Computed values

At the rev-vdW-DF2 level, nitrogen adatom on Si-terminated NbSi2(10-12) bearing 2.0 preadsorbed nitrogen atoms per square nanometre (periodic surface cell of 1.53 square nanometres) (remark: this method missed its lab check on clean surfaces; the surface itself rearranges; the search may have missed a lower arrangement of the layer) shows a ΔE_form (ref. NH3(g) and H2(g)) of -0.34 eV and a change in adsorption energy relative to the clean surface (positive = weaker binding) of 0.06 eV.

According to DFT (r2SCAN), titanium impurity at the CSL Σ9 (114)[1-10] symmetric tilt boundary in fcc rhodium (solute on the Rh site 1.1 Å away from the interface plane, boundary area of 1.23 nm² per solute atom) (remark: this method missed its lab check) has an E_seg relative to a substitutional site in bulk Rh (negative if bound) of -0.25 eV.

At the DFT (r2SCAN) level, a complex of a substitutional As impurity at the Ge site and a missing O atom in rutile GeO2 in P42/mnm (net charge -1 e) (remark: such values missed their lab check) shows an initial-state O 1s BE shift vs. the perfect crystal (avg. of 4 atoms, 2.3 Å from defect center) of -0.69 eV, an initial-state Ge 2p BE shift vs. the perfect crystal (avg. of 2 atoms, 2.5 Å from defect center) of -0.59 eV, an initial-state shift in O 1s core-electron binding energy (ΔCEBE) from its perfect-crystal value, for a single atom 2.9 Å from the defect center of -0.06 eV, an initial-state O 1s BE shift vs. the perfect crystal (avg. of 2 atoms, 3.0 Å from defect center) of -0.42 eV, an initial-state Ge 2p BE shift vs. the perfect crystal (avg. of 2 atoms, 3.1 Å from defect center) of -0.47 eV and an initial-state O 1s BE shift vs. the perfect crystal (avg. of 4 atoms, 3.2 Å from defect center) of -0.27 eV.

At the r²SCAN+rVV10 level, a single Co adatom on a 1-ML pseudomorphic Pd overlayer on Cu(111) (remark: not checked against measurements; a lower site may have been missed; the adatom is metastable, as it's lower once it enters or rearranges the surface; the adatom is partly embedded, or the surface buckles under it; the added element's arrangement is assumed) shows a surface migration energy by the hopping mechanism, easiest direction of 0.186 eV and a barrier for replacement of a surface-layer atom by the adatom (exchange process) of 0.694 eV.

According to r²SCAN+rVV10, wurtzite-structure AlN containing 16.7 at.% zinc and 16.7 at.% hafnium relative to total cations ((0001) thin film, in-plane biaxial strain +2%, one Al32Zn8Hf8N48 quasirandom supercell, homogeneous ferroelectric switching along the path through the planar h-BN-like configuration) (remark: this method missed its lab check; real films switch at far lower fields) has an intrinsic switching field from the maximum slope of the energy path, forward of 19.9 MV/cm and a backward-switching intrinsic Ec, from the steepest gradient of the energy–polarization path of 19.5 MV/cm.

According to PBE0-D3(BJ)//ωB97X-D3(BJ), the reactant complex (RC) for the abstraction MoO2F2(g) + SiCl3(g) → MoO2F(g) + SiCl3F(g) (multiplicity = 2) (remark: not checked against measurements) has a H − H(separated reactants) at 298 K of -13.3 kJ/mol.

According to hybrid DFT (HSE06), a substitutional Gd impurity at the Sr site in orthorhombic Ta2Bi2SrO9 in Cmc21 has a minimum Gd–O interatomic distance in charge state +1 of 2.37 Å and a magnitude of the Gd displacement from its lattice site for defect charge +1 of 0.15 Å.

According to PBE0-D3(BJ)//ωB97X-D3(BJ), the gas-phase reaction Ru(EtCp)(dmpd) + Si(NH2)4 → Ru(EtCp)(NH2) + Si(NH2)3(CH(C(CH2)(CH3))2) (second reactant: a molecular model of an amino group; surface modeled: silicon nitride; dmpd: 2,4-dimethylpentadienyl) (remark: not checked against measurements; another of the model's groups binds in the highest saddle, which may lie too low) has a ΔHTS (298 K, singlet, step 1 of 2, vs. separated reactants) of 200.8 kJ/mol.

According to r²SCAN on HSE06 geometries, a substitutional Co impurity at the Mg site in MgO (charge 0, spin 3/2, about D2h symmetry) has a total net spin on cobalt atoms of 2.66 electrons, a total net spin on magnesium atoms of 0.01 electrons and a total net spin on oxygen atoms of 0.33 electrons.

According to r²SCAN+rVV10 with HSE06 band edges, a substitutional Re impurity at the As site in monoclinic As2Se3 (4e Wyckoff site, 3 Se neighbours, mean distance 2.43 Å) (remark: a lower state may be missing; a charge may not be stable) has a maximum stable charge state of 2 e and a lower limit of the stable charge states of -2 e.

According to DFT (r2SCAN), O interstitial in the interfacial region of Al2O3 on Ga-terminated (001) GaAs (0.5 Å into the GaAs from interface 2, the lower cation-terminated (001) face of GaAs against Al2O3, bonded to 1 As + 1 Ga at charge 0, bonded to 1 Al + 2 Ga at charge -2) (remark: one site in one model; its depth differs with its charge; the same calculation in HSE06 missed its lab check) has an E(0/-2) − EV, with EV of GaAs of 0.75 eV.

At the r²SCAN+rVV10 level, SnS2 in P-3m1 (1T, (0001)[1-100] shear, other stresses relaxed) (remark: the indices depend on the axes' setting, which may be turned 180° about c from the usual one) shows a minimum eigenvalue of the acoustic tensor at 7% shear strain of 0.4 GPa.

At the DFT-PBEsol level, wurtzite Al0.75Sc0.25N with Si on 6.25% of the cation sites and compensating vacancies on 2.08% of the cation sites ((0001) film at 0% biaxial strain, one quasi-random Al32Sc12Si3N48 cell, uniform polarization reversal through the layered hexagonal structure) (remark: the same calculation in r2SCAN+rVV10 missed its lab check; real films switch at far lower fields) shows an intrinsic switching field from the maximum slope of the energy path, forward of 23.5 MV/cm and a backward-switching intrinsic Ec, from the steepest gradient of the energy–polarization path of 24.3 MV/cm.

At the ωB97X-D3(BJ) level, the transition state of the gas-phase protolysis MoCp2Cl2 + N2H4 → Mo(NH2NH)Cp2Cl + HCl (step 1 of 2 along the singlet reaction coordinate) shows a r(H–Cl) for the bond made in the reaction of 2.40 Å and a Mayer bond order (MBO) of the H–Cl bond created during the reaction of 0.05.

According to transition-state theory with Eckart tunneling on r²SCAN-D4//ωB97X-D3(BJ), the gas-phase protolysis Al(CH3CH(CH3)O)(CH3)2 + CH3C(O)OH → Al(CH3CH(CH3)O)(CH3C(O)O)(CH3) + CH4 (remark: the same calculation in ωB97M-V missed its lab check on rates; overstated, as the saddle lies below the reactants) has a common logarithm of the high-pressure limiting rate coefficient in cm³ molecule⁻¹ s⁻¹ at 100 °C of -9.5, a common logarithm of the high-pressure limiting rate coefficient in cm³ molecule⁻¹ s⁻¹ at 200 °C of -9.4, a common logarithm of the high-pressure limiting rate coefficient in cm³ molecule⁻¹ s⁻¹ at 300 °C of -9.4 and a common logarithm of the high-pressure limiting rate coefficient in cm³ molecule⁻¹ s⁻¹ at 400 °C of -9.7.

According to HSE06 on r²SCAN geometries, an In atom (bonded to 6 O; 2.82 Å from the defect) at interstitial H (charge -1; as a hydroxyl; nearest metals Zn at 2.3 Å, In at 2.5 Å, Zn at 2.6 Å, In at 2.8 Å and In at 2.8 Å) in amorphous InGaZnO_x (In/Ga/Zn molar ratio 2/1/3) (remark: such values missed their lab check, which had only other elements; a learned potential made the glass; it may ionize in a larger cell; metals trap two of the electrons, and in HSE06 such forms are almost never as stable as charge +1) has a nuclear quadrupole interaction constant C_Q(¹¹⁵In) of 226 MHz.

At the LAK on r²SCAN geometries level, an O atom (bonded to 3 Ga; 3.35 Å from the defect) at interstitial H (charge -1; as a hydroxyl; nearest metals Ga at 2.3 Å, Ga at 2.3 Å, Zn at 3.0 Å, Ga at 3.0 Å and Ga at 3.1 Å) in amorphous Ga-Zn oxide (Ga:Zn = 5:1) (remark: such values missed their lab check; a learned potential made the glass; the structure isn't a minimum in HSE06; metals trap two of the electrons) shows a NQCC C_Q for ¹⁷O of 4.76 MHz.

According to ωB97M-V//ωB97X-D3(BJ), the gas-phase dissociation CoCp(chd)⁻ → Co(chd)⁻ + Cp (chd: 1,3-cyclohexadiene) (remark: not checked against measurements; the double hybrid and the other functionals disagree; spin-contaminated; a ground state's spin is unsure) has a 0 K dissociation energy of 3.81 eV.

At the rev-vdW-DF2//r²SCAN+rVV10 level, SiH2(NHtBu)2 adsorbed on hydroxylated wurtzite ZnO(0001), with 5.6 bridging OH per nm² (molecularly adsorbed at 0.69 per nm²) (remark: not checked against measurements; the slab has an unscreened polarization field; a bond of the surface opens) shows an E_slab+ads − E_slab − E_ads,free of -1.85 eV.

According to DFT (r2SCAN), an extra Cl atom in amorphous Ta50C25N25 (in one cell, at the most stable site, with nearby atoms Ta 2.44, Ta 2.55, Ta 2.56, Ta 2.76 Å away) (remark: a most stable site has a host atom moved to another place, and a lower one may have been missed; a learned potential made the glass) has a Bader charge QB of chlorine of -0.80 e, a partial atomic volume Ω_Cl (rough estimate) of 23.0 Å^3 and a maximum host-atom displacement (N atom) of 1.61 Å.

According to RPBE//rev-vdW-DF2, CH3CHOH(ads) on Ir(111) at a preadsorbed hfac coverage of 1.9 nm⁻² (1.61 nm² cell, hfac: hexafluoroacetylacetonate) (remark: the same calculation in rev-vdW-DF2 missed its lab check on clean surfaces; the clean surface's cell may differ in width) has a change in adsorption energy relative to the clean surface (positive = weaker binding) of 0.68 eV.

According to HISS + transition-state theory with a kT/h prefactor, a non-defective O atom near the interface of amorphous Al2O3 on SnO(001) (2.6 Å into the amorphous Al2O3 from interface 2, total charge +1, reaction: O-H → H on another O, sought towards the channel's middle) (remark: one path at one site in one model; not checked against measurements) has a zero-point-corrected log10 of the reverse reaction rate in s⁻¹ at 125 °C of -2.3 and a zero-point-corrected log10 of the reverse reaction rate in s⁻¹ at 400 °C of 4.2.

At the LAK on r²SCAN geometries level, an O atom (bonded to 3 In; 3.83 Å from the defect) at an O vacancy holding two H (charge 0; as two H on metals; the missing O was bonded to 2 In and 1 Zn; nearest metals Zn at 1.9 Å, In at 2.2 Å, In at 2.4 Å, Zn at 3.2 Å and In at 3.4 Å) in a-InZnO (In:Zn = 5:1) (remark: such values missed their lab check; a learned potential made the glass; the structure isn't a minimum in HSE06) shows a NQCC C_Q for ¹⁷O of 4.58 MHz.

According to RPBE on rescaled rev-vdW-DF2 geometries, inward diffusion of B at the Al-terminated NiAl(100) surface (1.5 B atoms/nm², from its most stable site up to 2.15 Å deep to that 2.15 to 4.3 Å deep) (remark: not checked against measurements; a host atom moved far off its site; metastable, as a structure with a displaced host atom lies lower; run without spin, though it may be magnetic; a lower route may have been missed) has a ZPE-uncorrected overall barrier of 0.84 eV.

According to rev-vdW-DF2, NH2NH* on CH2CHCH2-precovered Ru(0001), 2.9 CH2CHCH2 nm⁻² (periodic surface cell of 1.02 square nanometres) has a closest N(ads)–Ru(surf) contact of 2.13 Å, a d(N–H) in the adsorbate of 1.03 Å and a N–N bond length in the adsorbate of 1.45 Å.

According to DFT (r2SCAN), a regular Si-Si bond near the interface of SiO2 on Si(001) (model 3) (1.6 Å into the Si from interface 1, total charge 0, reaction: Si-Si + NH3 → Si-NH2 + H-Si) (remark: one path at one site in one model; more than one step, with one saddle converged; only H's modes are counted; not checked against measurements) has a change in forward barrier height due to zero-point energy, for hydrogen of -0.177 eV, a zero-point correction to the forward migration or reaction barrier for ²H of -0.125 eV, a zero-point energy correction to the reverse barrier for hydrogen of -0.060 eV, a ZPVE correction to the reverse reaction barrier with D of -0.043 eV, a ΔE_ZPE (reaction, H) of -0.117 eV and a reaction-energy shift from zero-point motion for ²H of -0.083 eV.

According to ωB97M-V//ωB97X-D3(BJ), gaseous Mn(OH)(acac) (name: (acetylacetonato)(hydroxo)manganese) (remark: not checked against measurements) has a vertical ionization potential of 8.62 eV and an adiabatic ionisation potential (AIP) of 7.63 eV.

According to RPBE//rev-vdW-DF2, Cu(CF3C(O)CC(CF3)O)(hfac) adsorbed on Al/Cu-terminated θ-CuAl2(101) (hfac: hexafluoroacetylacetonate) (remark: the same calculation in rev-vdW-DF2 missed its lab check; the surface itself rearranges) has a ΔE_form, energy zero set by solid Cu and H2O, CH4, HF and H2 gases of 22.73 eV.

At the ωB97X-D3(BJ) level, the gas-phase reaction SiBr3Cl + HCl → SiBr2Cl2 + HBr shows a ΔrS(298 K, 1 bar) of 4.7 J/(mol K) and a ΔZPVE from reactants to products of -0.4 kJ/mol.

According to r²SCAN+rVV10, the reaction AsH3(g) → AsH2* + H* (dissociative adsorption; AsH2 goes to the Al atom and H to the Sb atom) at two bonded surface atoms (bare Al and bare Sb) on clean (110)-oriented AlSb surface (1.61 nm² simulation cell) has a zero-point vibrational contribution to the activation energy out of the adsorbed precursor state of -0.09 eV, a zero-point vibrational energy (ZPVE) correction to the TS energy, relative to the separated reactants of -0.03 eV, a ZPE shift of the initial-state adsorption energy (before reaction) of 0.06 eV and a change in zero-point energy from the separated reactants to the product of 0.00 eV.

At the LAK on r²SCAN geometries level, an O atom (bonded to 1 In and 3 Zn at 1.97 to 2.23 Å) in a-InZnO (In:Zn = 1:1) (defect-free quenched configuration #5) (remark: such values missed their lab check; a learned potential made the glass) shows a NQCC C_Q for ¹⁷O of -1.70 MHz.

According to r²SCAN+rVV10, Tb-doped tetragonal (P42/nmc) ZrO2 with Tb on 18.8% of cation sites and compensating vacancies on 4.69% of O sites (zero external stress, random alloy modelled by one Zr26Tb6O61 SQS) (remark: nearer to cubic than to tetragonal) has a cell volume normalised by the number of cation sites of 34.22 Å^3.